Calculated properties

Calculations on Bi2Cu3Co3 (Amm2) with PET-OMat-S (machine-learned potential) yield an average volume per atom of 15.6 Å³/atom.